Calculated properties

When orthorhombic TaNbMn (Imma) is calculated with r²SCAN, the magnetic moment is 0.47 μB/atom. When MnPt5 (Cmmm) (+2% biaxial strain in the (010) plane, other dimensions held) is calculated with GGA-PBEsol, the magnetic moment is 0.76 μB/atom. We ran PBEsol+SOC on orthorhombic CoPdNi₄ (Cmmm) (+2.25% isotropic strain within the (001) plane) and found that its magnetic moment is 0.79 μB/atom. When orthorhombic BaCu₃O₄ (Cmmm) is calculated with BEEF-vdW, the magnetic moment is 0.10 μB/atom. We ran GGA-PBEsol on Zr6Cr3Ir2Pt (Cmmm) (remark: doubtful: it relaxed to a cell whose proportions differ from the given one's by over 8%) and found that its magnetic moment is 0.18 μB/atom. When orthorhombic NiCo₃ (Pmmm) is calculated with BLYP, the magnetic moment is 1.35 μB/atom. We ran PBE0 on CsK2CeCl6 (R3) and found that its magnetic moment is 0.10 μB/atom. When monoclinic MoTeS₄ (P2/m) (under biaxial strain of +3% in the (100) plane, other dimensions fixed) is calculated with r²SCAN, the magnetic moment is 0.33 μB/atom. When PdNi5 (P-6m2) is calculated with GGA-PBEsol, the magnetic moment is 0.60 μB/atom. We ran HSE on Ni8AgAu (P2/m) (remark: doubtful: the cell isn't fully relaxed) and found that its magnetic moment is 0.72 μB/atom. When monoclinic Fe₂Sb₂O₇ (C2/m) is calculated with HSEsol (remark: not the ground state), the magnetic moment is 0.73 μB/atom. When Cd3Pt6CoNi2 (C2/m) is calculated with GGA-PBEsol, the magnetic moment is 0.35 μB/atom.